## Si vacancy with N in place of C beside it near the interface of nitrided SiO2 on the polar faces of 4H-SiC, 3.2 Å inside 4H-SiC at interface 1 with nitrided SiO<sub>2</sub> (Si face, (0001))
HISS results
remark: one site in one model; the defect moves or rebonds away from this site; its rebonding leaves an atom further out short of a bond; a broken-symmetry spin state; the same calculation in HSE06 missed its lab check
thermodynamic charge-state transition energy (+2/0) measured from the valence band top of 4H-SiC: 0.66 eV